Computed values

Within r2SCAN, a two-dimensional (2D) nanosheet of SnSi4C3Ge2 (space group Imm2) (1L) (remark: doubtful) is found to have a work function of 4.29 eV.
Within PBEsol, the (100) surface of ScCuOS (space group P4/nmm) (14.4 Å film) (remark: doubtful: the cells may differ in a second way, such as a distortion that only some of them made, so their differences needn't come from the stated change) is found to have a calculated smallest direct gap of 1.577 eV.
Se substituting for O (next to 1 Ir) in Ba2IrO4 (space group I4/mmm) (1 in 20) was studied in HSE12s (remark: doubtful: the cell isn't fully relaxed), where its density of states within about 0.4 eV of the Fermi level equals 0.254 states/eV per atom.
The F(O) defect (site 4 of 8) in HfTiGe2O8 (space group Cm) (1 out of 24) was studied in r2SCAN, where its net spin moment of the cell equals 1 μB and its largest spin moment on one atom equals 0.552 μB.
Within r2SCAN, Be2CdHgTe4 (space group I-4) is found to have a lattice constant a of 6.164 Å and a lattice constant c of 11.86 Å.
Within PBEsol, the Cu(Sb) defect in rhombohedral Sb (space group R-3m) (1 out of 32) is found to have a substitution energy of 1.11 eV.
Within LDA (VWN), CdI2-type VBr2 (remark: not the ground state) is found to have a net magnetic moment of 1.00 μB per atom.
Within HSE06, the neutral Ga(P) defect (site 1 of 4) in InGa7P7As (space group Cm) (32-atom cell, μi = μi(pure element)) (remark: doubtful: it includes the strain energy of another functional's geometry) is found to have a formation energy of 3.17 eV.
Within PBEsol, the neutral Np(Al) defect in NpAl3 (space group Pm-3m) (Al-rich limit, 32-atom supercell) is found to have a formation energy of 1.17 eV.
The Nb(W) defect in V3W (space group P4/mmm) (1 out of 8) was studied in HSE06, where its substitution energy equals 0.51 eV.
Within TASK, the B(Si) defect in SiWO5 (space group C2/c) (1 out of 4) is found to have a net spin moment of the cell of 1.003 μB and a largest spin moment on one atom of 0.118 μB.
The Ge(As) defect (next to 4 Ga) in Ga5Al3N6As2 (space group P3m1) (1 out of 6) was studied in r2SCAN, where its density of states within about 0.4 eV of the Fermi level equals 0.092 states/eV per atom.